{"compound": "Cd3Zn2S2Te3", "space_group": "Imm2", "system": "(100) surface, 4.3 Å film", "method": "r²SCAN+rVV10", "valence band maximum below the vacuum level [eV]": 5.31}
{"compound": "BiAlO3", "space_group": "Pcca", "system": "(001) surface, 14.7 Å film", "method": "r²SCAN", "valence band maximum below the vacuum level [eV]": 5.86}
{"compound": "HgZn4STe4", "space_group": "Imm2", "system": "(100)-oriented surface, 8.5-Å-thick slab", "method": "PBEsol", "valence band maximum below the vacuum level [eV]": 5.35}
{"compound": "PbHg4Se5", "space_group": "Imm2", "system": "(100)-oriented surface, 6.6-Å-thick slab", "method": "PBEsol", "valence band maximum below the vacuum level [eV]": 5.12}
{"compound": "SiSn", "space_group": "P4322", "system": "(001) surface, 11.9 Å film, hydrogen-capped", "method": "WC", "valence band maximum below the vacuum level [eV]": 4.76}
{"compound": "HgZnO2", "space_group": "I-42d", "system": "(110) surface, 3.5 Å film", "method": "HSE06", "valence band maximum below the vacuum level [eV]": 7.06}
{"compound": "LaPSe", "space_group": "Pnma", "system": "(110)-oriented surface, 10.3-Å-thick slab", "method": "HSE06", "valence band maximum below the vacuum level [eV]": 4.14}
{"compound": "ordered Mg0.5Zn0.5S", "space_group": "Pnma", "system": "(001)-oriented surface, 13.7-Å-thick slab", "method": "LDA", "valence band maximum below the vacuum level [eV]": 5.69}
{"compound": "La2WN4", "space_group": "Fddd", "system": "(010)-oriented surface, 13.3-Å-thick slab", "method": "r²SCAN", "valence band maximum below the vacuum level [eV]": 4.26}
{"compound": "ZrNbO4", "space_group": "I4_1md", "system": "(110)-oriented surface, 9.6-Å-thick slab", "method": "LDA", "valence band maximum below the vacuum level [eV]": 4.46}
{"compound": "In2ZrCl6", "space_group": "C2/m", "system": "(001)-oriented surface, 22.9-Å-thick slab", "method": "PBEsol", "valence band maximum below the vacuum level [eV]": 6.67}
{"compound": "Sc2BiSbTe6", "space_group": "Cm", "system": "atomically thin sheet, 1-layer-thick film", "method": "HSE06+D3", "remark": "doubtful", "valence band maximum below the vacuum level [eV]": 5.52}
{"compound": "Cs2WO2F4", "space_group": "C2/m", "system": "(010)-oriented surface, 12.3-Å-thick slab", "method": "HSE06", "valence band maximum below the vacuum level [eV]": 6.79}
{"compound": "K2HOBr", "space_group": "P2_1/m", "system": "(010)-oriented surface, 4.2-Å-thick slab", "method": "LDA", "valence band maximum below the vacuum level [eV]": 5.21}
{"compound": "H2Cd2O3", "space_group": "P-3m1", "system": "sheet, 1 layer", "method": "LDA", "valence band maximum below the vacuum level [eV]": 4.02}
{"compound": "GdCuOSe", "space_group": "P4/nmm", "system": "(100)-oriented surface, 7.8-Å-thick slab", "method": "r²SCAN", "valence band maximum below the vacuum level [eV]": 3.71}
{"compound": "ordered W0.6Mo0.4S2", "system": "neutral vacancy on the S sublattice (site 4 of 5) in a sheet, 30-atom host supercell", "method": "PBEsol", "valence band maximum below the vacuum level [eV]": 5.75}
{"compound": "In2SeS", "space_group": "Pmn21", "system": "(110) surface, 3.8 Å film", "method": "r²SCAN", "valence band maximum below the vacuum level [eV]": 5.79}
{"compound": "Ga6Te5Se", "space_group": "Cm", "system": "sheet, 1 layer", "method": "LDA", "remark": "doubtful", "valence band maximum below the vacuum level [eV]": 5.26}
{"compound": "SrSiAs2", "space_group": "I-42d", "system": "(110)-oriented surface, 7.5-Å-thick slab", "method": "N12-SX", "valence band maximum below the vacuum level [eV]": 4.28}
{"compound": "Mg2Cd2S3Te", "space_group": "P3m1", "system": "(11-20) surface, 6.3 Å film", "method": "vdW-DF2", "valence band maximum below the vacuum level [eV]": 5.84}
{"compound": "Mg2Cd3S4Te", "space_group": "R3m", "system": "(11-20)-oriented surface, 6.3-Å-thick slab", "method": "HSE06", "valence band maximum below the vacuum level [eV]": 6.19}
{"compound": "In2MnNiO6", "space_group": "P2_1/c", "system": "(010)-oriented surface, 8.0-Å-thick slab", "method": "HSEsol", "valence band maximum below the vacuum level [eV]": 7.28}
{"compound": "CuGa2AsTe2", "system": "(100) film, about 10 Å thick (on the ordered crystal's own axes), with P for the outermost As", "method": "r²SCAN", "valence band maximum below the vacuum level [eV]": 4.14}
{"compound": "BaScAuTe3", "space_group": "P2_1/m", "system": "(110)-oriented surface, 11.5-Å-thick slab", "method": "LDA", "valence band maximum below the vacuum level [eV]": 4.52}
{"compound": "LuAgTe2", "space_group": "P-42_1m", "system": "(100)-oriented surface, 13.7-Å-thick slab", "method": "PBEsol", "valence band maximum below the vacuum level [eV]": 5.35}
{"compound": "PdAg2F5", "space_group": "C2/c", "system": "(110)-oriented surface, 9.6-Å-thick slab", "method": "BLYP", "valence band maximum below the vacuum level [eV]": 5.40}
{"compound": "Ga2Al2NP3", "space_group": "Cm", "system": "(010)-oriented surface, 3.7-Å-thick slab", "method": "r²SCAN+SOC", "valence band maximum below the vacuum level [eV]": 6.11}
{"compound": "Hf2PtS3Se3", "system": "atomically thin sheet", "method": "PBEsol", "valence band maximum below the vacuum level [eV]": 5.55}
{"compound": "CdCl2-type CdBr2", "space_group": "R-3m", "system": "atomically thin sheet, thickness of 3 layers", "method": "rev-vdW-DF2", "valence band maximum below the vacuum level [eV]": 7.35}
{"compound": "CsZnInP2", "space_group": "C2/m", "system": "(010)-oriented surface, 8.3-Å-thick slab", "method": "r²SCAN", "valence band maximum below the vacuum level [eV]": 3.79}
{"compound": "CsAlSe2", "space_group": "C2/c", "system": "(100) surface, 10.6 Å film", "method": "PBEsol", "valence band maximum below the vacuum level [eV]": 4.77}